DFT results

## 2H-AlN, nitrogen vacancy, net spin 1 μB at charge +2 and 0 μB at charge +1
HISS + one-dimensional multiphonon theory with HSE06 coupling results
remark: such values missed their lab check badly, and real capture can be far faster
hole-capture cross section of the +1 charge state at 300 K, direct multiphonon process: 2.7e-19 cm²

## InF3(01-12) facet, reaction InBr3* → In vacancy + InBr3(g) at a top In atom (originally bonded to 6 F), 1.17 nm² cell
r2SCAN+rVV10 results
remark: not checked against measurements; a state may be metastable
desorption energy (E_des) of the etch product: 3.11 eV

## process GaBr(g) + e⁻ → Ga(g) + Br⁺(g) + 2e⁻
B2GP-PLYP-D3(BJ)//ωB97X-D3(BJ) results
remark: not checked against measurements
thermodynamic energy threshold E_thr at 0 K: 15.86 eV

## AlCl4(ads) → AlCl3(ads) + Cl(ads) on NiAl(110) with mixed Al/Ni termination
harmonic transition-state theory on optB88-vdW//rev-vdW-DF2 results
remark: the same calculation in rev-vdW-DF2 missed its lab check on barriers
log10 of the forward rate coefficient in s⁻¹ at 200 °C: 3.4
log10 of the forward rate coefficient in s⁻¹ at 300 °C: 5.0
log10 of the forward rate coefficient in s⁻¹ at 400 °C: 6.1
log₁₀(k_−1/s⁻¹), reverse step, per site with θ = 1 for each reacting adsorbate, T = 300 °C: 2.3

## alpha-GaN, gallium vacancy paired with gallium-site iron, charge -3, spin 5/2, about C1 symmetry, nucleus: Ga with 4 N at 1.93 to 1.96 Å, 3.18 Å from the atom with the most spin
r2SCAN on HSE06 geometries results
remark: the isotropic part lacks core polarization; in a test radical the isotropic part was over 25% off the all-electron value
⁶⁹Ga isotropic hyperfine coupling: 7.09 MHz
axial hyperfine coupling constant b of ⁶⁹Ga (with A∥ = a + 2b): 0.91 MHz

## electron ionization of gaseous Ge(SH)4 with neutral loss of Ge(SH)3 to leave SH⁺ and 2 free electrons
PBE0-D3(BJ)//ωB97X-D3(BJ) results
remark: not checked against measurements
thermodynamic energy threshold E_thr at 0 K: 13.38 eV

## dissociative electron ionisation of an isolated Mo(CO)(PH3) molecule into Mo(PH3)⁺, neutral CO and 2 outgoing electrons
ωB97M-V//ωB97X-D3(BJ) results
remark: not checked against measurements; a ground state's spin is unsure; the neutral has a lower form
thermodynamic energy threshold E_thr at 0 K: 6.66 eV

## monoclinic HfO2, interstitial fluorine paired with oxygen-site fluorine, charge -1, spin 1/2, on the O site with 3 Hf at a mean 2.08 Å, about C1 symmetry, nucleus: Hf with 6 O at 2.12 to 2.23 Å and 2 F at 2.30 to 2.65 Å, with the most spin
HSE06 results
remark: hardly checked against measurements for such a metal; the orbital term is left out, and may be large; the isotropic part lacks core polarization
smallest-magnitude principal value of the ¹⁷⁷Hf hyperfine tensor: -0.62 MHz
hafnium-177 hyperfine interaction tensor eigenvalue with the middle absolute value: -18.8 MHz
¹⁷⁷Hf principal hyperfine coupling constant (largest in magnitude): -23.9 MHz

## TiAl3 (I4/mmm), hop of a host Al atom into an adjacent Al vacancy, 2.71 Å jump with fractional vector -0.5, -0.5, 0, from the 4d Al site to an equivalent one, D022 structure
PBEsol results
remark: not checked against measurements
activation barrier for the jump: 0.51 eV

## gas-phase reaction PbCl3 → PbCl2 + Cl
PBE0-D3(BJ) results
r(Pb-Cl), leaving ligand, reactant geometry: 2.444 Å
overall Wiberg-Mayer bond order between the leaving ligand and the rest of the complex: 0.83
compliance-based force constant of the bond that breaks: 157 N/m
atoms-in-molecules (AIM) charge on the leaving ligand in the reactant: -0.46 e
non-ZPE-corrected dissociation energy to fragments in their unrelaxed geometries: 126 kJ mol⁻¹

## lone Cl adatom on free-standing phosphorene-like (puckered) monolayer SnS
r2SCAN+rVV10 results
most stable charge state for EF at midgap: -1 e

## aluminum acetylacetonate species Al(acac)(CH3)2 on Ru(10-15), acac: acetylacetonate
optB88-vdW//rev-vdW-DF2 results
remark: the same calculation in rev-vdW-DF2 missed its lab check; some starts fell apart, so it may be short-lived
adsorption energy, with more negative values meaning stronger binding: -2.70 eV
ΔEf [Al(s), CH4(g), H2O(g), H2(g) reference]: 1.61 eV

## Y-substituted polar orthorhombic Hf0.5Zr0.5O2 with Y on 6.25% of cation sites and 1.56% of the O sites vacant to compensate it, clamped to the polar phase's (111) plane at -3% biaxial strain, in its own lowest orientation, one quasi-random Hf15Zr15Y2O63 cell
r2SCAN+rVV10 results
V per cation: 32.80 Å^3
mean in-plane stress (tensile positive): -12.4 GPa

## Ga substituting for one W atom at a depth of 1.5 Å in W(100)
BEEF-vdW on rescaled rev-vdW-DF2 geometries results
remark: the same calculation in rev-vdW-DF2 missed its lab check on pure metals
energy change on replacing one tungsten atom with gallium drawn from gaseous GaH3 less 3/2 H2, the removed atom going to solid tungsten: -0.40 eV
segregation energy relative to the equivalent site 4.6 Å below the surface (negative if this site is favored): -0.19 eV

## amorphous SiO2 with 4.1 OH per nm², carrying the product of Ru(chd)(CO)3 → Ru(chd)(CO)2* + CO, reaction Ru(chd)(CO)2* + H2 → Ru(chd)(CO)2(H2) (which leaves the surface), 1.45 nm² cell, gas at 10 Pa
transition-state theory on ωB97M-V//r2SCAN+rVV10 results
remark: not checked against measurements; one patch of a glass that a learned potential made; the precursor's own reaction is doubtful; the slab has a lower form
−kB d ln k_des/d(1/T) of the gaseous product at 250 °C: 0.65 eV
log10[k_des(product) (s⁻¹)] at 250 °C: 11.6

## Hf-substituted anatase TiO2 (1 Hf on Ti sites per 8 formula units), (101) film at +2% biaxial strain, space group P1
HSE06 on r2SCAN+rVV10 geometries results
remark: not checked against measurements
theoretical band-gap energy: 3.74 eV

## gas-phase reaction MoCl2(OiPr)3 → MoCl2(OiPr)2 + OiPr
ωB97M(2)//PBE0-D3(BJ) results
remark: not checked against measurements
bond dissociation enthalpy, ΔH_298: 291.4 kJ mol⁻¹

## single adatom of Ni on a one-layer-thick WSe2 sheet
r2SCAN+rVV10 results
remark: this method missed its lab check on barriers
surface migration energy by the hopping mechanism, easiest direction: 1.064 eV

## SiH3⁺ + Al + 2e⁻ fragmentation channel of gas-phase Al(SiH3) under electron ionization
CCSD(T)//ωB97X-D3(BJ) results
remark: not checked against measurements
thermodynamic energy threshold E_thr at 0 K: 10.52 eV

## amorphous InGaZnO4 quenched at 270 K/ps, O atom (bonded to 1 In and 3 Zn; 3.31 Å from the defect) at an O vacancy holding two H (charge +2; as one H on metal and a hydroxyl; the missing O was bonded to 1 In, 1 Ga and 2 Zn; nearest metals Ga at 1.8 Å, In at 2.1 Å, Zn at 2.4 Å, Zn at 2.5 Å and In at 3.5 Å)
HSE06 on r2SCAN geometries results
remark: such values missed their lab check; a learned potential made the glass
C_Q(¹⁷O): 2.78 MHz

## Co in place of one Ta atom in the top plane of the Ta(110) surface
r2SCAN+rVV10 on rescaled rev-vdW-DF2 geometries results
remark: the same calculation in rev-vdW-DF2 missed its lab check on pure metals; a lower magnetic state may have been missed; reference state: a lower magnetic state may have been missed
segregation energy relative to the equivalent site 4.6 Å below the surface (negative if this site is favored): -0.20 eV

## dissociative electron ionisation of an isolated SeH(NH2) molecule into SeH⁺, neutral NH2 and 2 outgoing electrons
ωB97M-V//ωB97X-D3(BJ) results
remark: not checked against measurements
thermodynamic energy threshold E_thr at 0 K: 12.10 eV

## amorphous phase of In-Ga-Zn-O with 3:1:1 cation stoichiometry, O atom (of a hydroxyl; neighbours Zn at 2.01 Å (which has 4 O), In at 2.13 Å (6 O), In at 2.63 Å (5 O); H at 0.973 Å; 0.97 Å from the defect) at interstitial H (charge -1; as a hydroxyl; nearest metals In at 2.5 Å, Zn at 2.7 Å, In at 2.7 Å, In at 2.8 Å and In at 3.1 Å)
r2SCAN ΔSCF results
remark: a learned potential made the glass; it may ionize in a larger cell; metals trap two of the electrons, and in HSE06 such forms are almost never as stable as charge +1; includes a lasting rearrangement of the glass; without the cell's charged background, about 0.2 eV higher per unit of positive charge
O 1s binding energy relative to the average for oxygen in the defect-free film: 0.79 eV

## amorphous Si3N4 surface with 4.3 NH2 nm⁻² and 4.3 NH nm⁻², reaction N-H* + Ru(PhEt)(Et-chd) → N-Ru(Et-chd)(PhEt·H)* (Ru(PhEt)(Et-chd) = (1-ethyl-1,4-cyclohexadiene)(ethylbenzene)ruthenium) at a full inhibitor layer of acetic acid (bound by AcOH + NH2* → C2H3O2* + NH3; 4.3 per nm²), less one molecule per cell,, 1.16 nm² cell
r2SCAN+rVV10 results
remark: not checked against measurements; its edge-sharing tetrahedra may be unusually reactive; one patch of a glass that a learned potential made; the slab has a lower form
reaction energy from the separated reactants to the adsorbed products: 0.89 eV

## gaseous TaCl4(OCH2CF3), name: tetrachloro(2,2,2-trifluoroethoxo)tantalum
ωB97M-V//ωB97X-D3(BJ) results
proportion of Ta 5d character in the extra electron's orbital in the optimised anion structure: 68 %
proportion of Cl 3p character in the extra electron's orbital in the optimised anion structure: 25 %
proportion of the added electron's orbital lying outside the occupied shells of the free atoms at the optimized anion geometry: 7 %
root-mean-square radius of the excess electron's orbital at the optimized anion geometry: 1.7 Å

## Si(111) with every top Si atom bearing a single H, etch step (*Si)GeBr3 + H(g) → *Si• + GeHBr3(g) (H• breaking the last Ge-Si back bond, from the Ge side), 1.15 nm² cell
HSE06-D3(BJ)//r2SCAN+rVV10 results
remark: not checked against measurements
energy of adsorption before the reaction step (negative if bound): -0.01 eV
overall reaction energy, separated reactants to separated products: -0.17 eV

## wurtzite Al0.75Sc0.25N with Y on 4.17% of the cation sites, stress-free, one quasi-random Al34Sc12Y2N48 cell
LDA results
remark: the same calculation in r2SCAN+rVV10 missed its lab check
ε∞,⊥: 5.30
extraordinary component of the high-frequency dielectric tensor, E ∥ c: 5.53

## wurtzite GaN with Sc on 33.3% of the cation sites, (0001) film at -2% biaxial strain, one quasi-random Ga32Sc16N48 cell, uniform polarization reversal through the layered hexagonal structure
HSE06 on r2SCAN+rVV10 geometries results
theoretical band-gap energy (at the transition state): 3.46 eV

## 0.5 ML O(3-fold hollow)/Mo(110)-(2×1), surface Mo atom (bonded to O and 10 Mo, and to O of the adsorbate; 1.2 Å below the adsorbate-free surface's top heavy atom; one of 2 alike) beside reacted Si(OEt)4 (split into C6H15O3Si (on Mo and O) and C2H5O (on Mo)), coverage 0.89 per nm²
RPBE ΔSCF on r2SCAN+rVV10 geometries results
remark: its lab check passed, but had no case like this; other products may be lower
binding energy of the Mo 3d5/2 photoemission line (zero at the Fermi level, calibrated using one measured line): 228.13 eV
Mo 3d5/2 CLS relative to the substrate component: 0.23 eV

## gaseous Rh(OMe)3⁻, anion of: trimethoxorhodium
ωB97M-V//ωB97X-D3(BJ) results
multiplicity of the most stable spin state: 2

## *SiF4 → *SiF3 + *F on t-MoSi2(112) (tetragonal phase, Si-terminated)
optB88-vdW//rev-vdW-DF2 results
remark: not checked against measurements
reaction energy with each species adsorbed separately: -0.98 eV

## wurtzite AlN with Ga on 12.5% of the cation sites and Gd on 12.5% of the cation sites, stress-free, one quasi-random Al36Ga6Gd6N48 cell, single domain
r²SCAN results
remark: not checked against measurements
piezoelectric tensor element e33: 1.46 C m⁻²
piezoelectric tensor element e31: -0.59 C m⁻²
piezoelectric tensor element e15: -0.38 C m⁻²
e31,eff of a substrate-clamped thin film: -1.11 C m⁻²